Compound; Space group; Theory; Result
Ba₇In₃O₂; Cmmm; r2SCAN+rVV10; "ratio of the second-greatest to the greatest of the three principal plasma energies 0.97; share of sunlight that a flat surface absorbs 52 %; transmittance of daylight through a film 200 nm thick 0.00 %; plasmonic quality −ε1/ε2 at 555 nm 0.08; reflectance at 555 nm 48 %; contrast of the reflectance between polarisations at 555 nm 4 points"
BaPtGe; P2₁3; r2SCAN meta-GGA; "ratio of the second-greatest to the greatest of the three principal plasma energies 1; share of sunlight that a flat surface absorbs 53 %; transmittance of daylight through a film 10 nm thick 31 %; plasmonic quality −ε1/ε2 at 633 nm 0.00; reflectance at 633 nm 41 %; contrast of the reflectance between polarisations at 633 nm 0 points"
Ni₂₀Zn₃B₆; Fm3̄m; r2SCAN meta-GGA; "ratio of the second-greatest to the greatest of the three principal plasma energies 1; share of sunlight that a flat surface absorbs 36 %; transmittance of daylight through a film 10 nm thick 30 %; plasmonic quality −ε1/ε2 at 633 nm 0.49; reflectance at 633 nm 63 %; contrast of the reflectance between polarisations at 633 nm 0 points"
Sc₃C₂; R3̄m; r2SCAN+rVV10; "ratio of the second-greatest to the greatest of the three principal plasma energies 1; share of sunlight that a flat surface absorbs 61 %; transmittance of daylight through a film 10 nm thick 34 %; plasmonic quality −ε1/ε2 at 633 nm 0.00; reflectance at 633 nm 41 %; contrast of the reflectance between polarisations at 633 nm 10 points"